hydroxylated (101) face of α-cristobalite SiO₂ with 4.9 OH nm⁻² present as single silanols, band of the torsion of OH bonded to Si (one mode per cell) at the reacting site before the step O-Ru(C5H5)(CO)2* + H2O → O-Ru(OH)(CO)2* + CpH (earlier: RuCpEt(CO)2 binds at O-H and loses Et as C2H6), in-plane cell area of 1.6 nm² / r²SCAN+rVV10 (remark: such values missed their lab check in r2SCAN+rVV10; less sure, as it couples to atoms that were held) / ν̃_harm 547 cm^-1 / harmonic freq. (deuterated, H → D) 401 cm^-1